Within PET-OMAD-S (machine-learned potential), Cu2InGaS4 in I-42m is found to have a bulk modulus B$_0$ of 78 GPa.
Within MACE-MPA-0+D3(BJ) (machine-learned potential), C4H10N2O4 in P212121 (-1.5% biaxial strain in the (001) plane, other dimensions held) is found to have a total energy per atom referenced to zero strain of 0.894 meV per atom and an average in-plane normal stress (+ tensile, − compressive) of -1.218 GPa.